First-principles data

According to GGA-PBE, a neutral Ti vacancy in TiMoN (P3m1) (27-atom cell) has a density of states within about 0.4 eV of the Fermi level of 0.535 states/eV per atom. At the PW91 level, the (11-20) face of Fe1 Li1 N1 (P6_3mc, hexagonal) (slab thickness = 4.4 Å) (remark: doubtful: it includes the strain energy of another functional's geometry) shows a surface energy of 1.91 J/m2.